First-principles data

At the r2SCAN with HSE06 band edges + a polaron self-interaction correction level, a strontium-on-gallium substitution in monoclinic gallium sesquioxide (4i lattice site, nearest-neighbour shell of 6 O atoms, mean separation 2.00 Å) (remark: such peaks were too low in GaN; this method missed its lab check on levels) shows a luminescence peak if a centre of charge 0 captures an electron radiatively of 1.73 eV. At the r2SCAN with HSE06 band edges level, a carbon-on-hafnium substitution in HfZrO₄ (hafnium zirconate) [P1̄, #2] (alloy with an ordered atomic arrangement) (remark: a charge may not be stable; such peaks were too low in GaN) shows a peak emission energy Eem for hole capture at charge -1 (if radiative) of 2.32 eV. According to r2SCAN with HSE06 band edges, a tantalum-on-aluminum substitution in wurtzite aluminium nitride [P6₃mc, #186] (remark: such peaks were too low in GaN) has a peak emission energy Eem for hole capture at charge +1 (if radiative) of 2.62 eV. At the r2SCAN with HSE06 band edges + a polaron self-interaction correction level, a sodium-on-aluminum substitution in GaAl₇N₈ [Cm, #8] (ordered compound, not a random alloy, Wyckoff site 2a, 4 × N at d_avg = 1.90 Å) (remark: a lower state may be missing; such peaks were too low in GaN) shows a luminescence peak if a centre of charge -1 captures an electron radiatively of 2.35 eV. According to r2SCAN with HSE06 band edges, the titanium interstitial in ceria (ceric oxide) [Fm3̄m, #225] (remark: a lower state may be missing; such peaks were too low in GaN) has a peak emission energy Eem for hole capture at charge +2 (if radiative) of 1.40 eV. At the r2SCAN with HSE06 band edges level, Ba on Sn's site in rutile SnO2 [P42/mnm] (remark: such peaks were too low in GaN) shows a luminescence peak if a centre of charge 0 captures an electron radiatively of 1.30 eV. At the r2SCAN with HSE06 band edges level, an antimony-on-zinc substitution in inverse spinel dizinc stannate [P4₁22, #91] (at the 4c position, 4 × O at ⟨d⟩ = 1.99 Å) (remark: an unsure finite-size correction; a charge may not be stable; such peaks were too low in GaN) shows a peak emission energy Eem for hole capture at charge +2 (if radiative) of 0.70 eV. At the r2SCAN+rVV10 with HSE06 band edges level, a nitrogen-on-selenium substitution in GeAsSe [Pnna, #52] (remark: such peaks were too low in GaN; this method missed its lab check on levels) shows a luminescence peak if a centre of charge 0 captures an electron radiatively of 1.21 eV.